Calculated properties

compound, system, functional, "computed thin-slab bandgap (before the etch step, surface states included) [eV]", highest occupied orbital energy of the initial slab on the absolute vacuum scale [eV], lowest unoccupied level of the slab relative to the vacuum level before reaction [eV], "computed Eg of the thin slab with adsorbed products, surface states included [eV]"
α-quartz SiO2(10-10) with 7.6 vicinal silanols per nm², "etch step (*O)3Si(OH) + HF(g) → (*O)2SiF(OH) + *OH (HF breaking the Si-O back bond, with a neighbouring group of the surface as the proton's relay), 1.31 nm² cell", HSE06-D3(BJ)//r2SCAN+rVV10, 7.54, -9.41, -1.87, 7.35